Computed values

Calculations on CH₃CH₂CH₂CH₂(ads) → CH₃CH₂CHCH₂(ads) + H(ads) on the Ru(101̄5) surface with rev-vdW-DF2 yield a C–H distance in the transition state, breaking bond of 1.46 angstrom, a magnitude of the imaginary frequency at the transition state in the rigid-slab approximation of 686 cm^-1, a q_Bader(ads) at the TS of -0.23 e and a ZPE correction to the forward barrier of -0.10 eV.